| compound | space group | case | functional | remark | result |
|---|---|---|---|---|---|
| monoclinic ZrO2 | No. 14 | carbon on the oxygen site next to aluminum on the zirconium site, charge +2, at a 3-fold site of O, C1 symmetry, local vibrational mode: the highest of 2, mainly a stretch of O-C | r²SCAN | its lab check passed, but had no case like this | isotope shift of the harmonic wavenumber (¹³C in place of ¹²C at the defect's C) -28.7 cm-1; isotope shift of the harmonic wavenumber (¹⁸O in place of ¹⁶O at an O 1.34 Å from the defect's C) -21.4 cm-1 |
| wurtzite GaN | - | interstitial nitrogen next to interstitial nitrogen, charge +1, C1 symmetry, local vibrational mode: the 5th highest of 7, in a phonon gap | r²SCAN | its lab check passed, but had no case like this | isotope shift of the harmonic wavenumber (¹⁵N in place of ¹⁴N at both of the defect's N) -1.9 cm-1; isotope shift of the harmonic wavenumber (¹⁵N in place of ¹⁴N at an N 1.40 Å from the defect's N) -10.5 cm-1 |
| wurtzite AlN | No. 186 | interstitial nitrogen next to zirconium on the aluminum site, charge -2, Cs symmetry, local vibrational mode: the 3rd highest of 3, mostly of atoms other than the defect's N | r²SCAN | - | isotope shift of the harmonic wavenumber (¹⁵N in place of ¹⁴N at the defect's N) -2.1 cm-1; isotope shift of the harmonic wavenumber (¹⁵N in place of ¹⁴N at an N 2.31 Å from the defect's N) -25.6 cm-1 |
| corundum (Al2O3) | - | fluorine on the oxygen site next to carbon on the aluminum site, charge +3, C1 symmetry, local vibrational mode: the highest of 3 | r²SCAN | its lab check passed, but had no case like this | isotope shift of the harmonic wavenumber (¹³C in place of ¹²C at the defect's C) -41.0 cm-1 |
| zinc-blende GaAs | F-43m | Ga on As's site next to N on As's site, charge -1, Cs symmetry, local vibrational mode: the highest of 3 | r²SCAN | a nearby empty level may soften the modes too much; the cell may be too small | isotope shift of the harmonic wavenumber (¹⁵N in place of ¹⁴N at the defect's N) -15.2 cm-1 |
| α-Ge | - | interstitial oxygen next to substitutional nitrogen, at the measured lattice, charge +1, Cs symmetry, local vibrational mode: the 4th highest of 5, shared by the defect's O and N | r²SCAN | - | isotope shift of the harmonic wavenumber (¹⁸O in place of ¹⁶O at the defect's O) -4.0 cm-1; isotope shift of the harmonic wavenumber (¹⁵N in place of ¹⁴N at the defect's N) -9.1 cm-1 |
| cubic InP | No. 216 | silicon on the indium site next to carbon on the phosphorus site, charge 0, C3v symmetry, local vibrational mode: the 6th highest of 6 found about its light atoms, 2-fold degenerate, in a phonon gap | r²SCAN | its lab check passed, but had no case like this; further local modes may be missing | isotope shift of the harmonic wavenumber (³⁰Si in place of ²⁸Si at the defect's Si) -2.2 cm-1 |
| cubic Y2O3 | - | interstitial hydrogen next to interstitial hydrogen, charge 0, C1 symmetry, local vibrational mode: the 6th highest of 6, a bend or wag of H across its bond to O | r²SCAN | the structure may be metastable in r2SCAN | isotope shift of the harmonic wavenumber (¹⁸O in place of ¹⁶O at an O 0.98 Å from the defect's H) -1.2 cm-1 |
| zinc-blende AlAs | No. 216 | oxygen on the arsenic site, charge -1, Cs symmetry, local vibrational mode: the 2nd highest of 8 | r²SCAN | - | isotope shift of the harmonic wavenumber (¹⁸O in place of ¹⁶O at the defect's O) -8.5 cm-1 |
| cubic ZnTe | - | tellurium-site vacancy next to nitrogen on the tellurium site, charge +1, Cs symmetry, local vibrational mode: the 5th highest of 6 found about its light atoms, mostly of atoms other than the defect's N, in a phonon gap | r²SCAN | its lab check passed, but had no case like this; the structure may be metastable in r2SCAN; further local modes may be missing | isotope shift of the harmonic wavenumber (¹⁵N in place of ¹⁴N at the defect's N) -0.1 cm-1 |
| orthorhombic HfO2 | No. 29 | silicon on the hafnium site next to fluorine on the oxygen site, charge +1, at a 3-fold site of O, C1 symmetry, local vibrational mode: the 3rd highest of 3, mostly of atoms other than the defect's Si and F | r²SCAN | its lab check passed, but had no case like this | isotope shift of the harmonic wavenumber (³⁰Si in place of ²⁸Si at the defect's Si) -0.6 cm-1 |
| rhombohedral LaAlO3 | No. 167 | interstitial hydrogen next to silicon on the aluminum site, charge 0, C1 symmetry, local vibrational mode: the 2nd highest of 3 | r²SCAN | may depend on the cell's size and k-points | isotope shift of the harmonic wavenumber (D in place of the defect's H) -376.3 cm-1; harmonic H/D wavenumber ratio (D in place of the defect's H) 1.379; isotope shift of the harmonic wavenumber (¹⁸O in place of ¹⁶O at an O 1.99 Å from the defect's H) -2.5 cm-1 |